Computed values

Task: estimate the r2SCAN result for a Ga atom (neighbours O at 1.90, 1.98, 1.99, 2.00 and 2.00 Å; nearest metal Ga at 3.22 Å) in amorphous ternary oxide containing indium and gallium in a mole ratio of 1 to 2 (defect-free, melt-quenched sample 3) (remark: not checked against measurements; a learned potential made the glass).
Answer: initial-state ΔBE(Ga 1s) vs. the Ga mean in the defect-free film 0.34 eV